## interstitial H at the coincidence interface of Si-terminated CoSi2(111) with Si-terminated 3C-SiC(111), one solute atom per 1.10 nm², matched at 9:13 surface cells, rotated by 13.9°, SiC strained by 1.5% and 1.5%
r²SCAN results
remark: not checked against measurements; an idealized interface, with no sites tried inside the SiC; includes a transfer of charge that parted faces wouldn't have
interstitial-solute segregation energy to the SiC fracture surface from bulk CoSi2 (negative for favorable segregation): -2.45 eV

## interstitial O at the coincidence interface of Si-terminated CoSi2(111) with Ti(0001), one solute atom per 0.86 nm², matched at 7:12 surface cells, rotated by 10.9°, Ti strained by -2.2% and -2.2%
r²SCAN results
remark: not checked against measurements; an idealized interface, with no sites tried inside the Ti; the partner has distorted; the fracture surfaces are metastable; the host has moments that may be an artifact; the interface was relaxed in a higher electronic state; the conductor would break within itself first
free-surface segregation energy from an interstitial site in bulk CoSi2 (negative if bound), solute on the CoSi2 fracture surface: -1.55 eV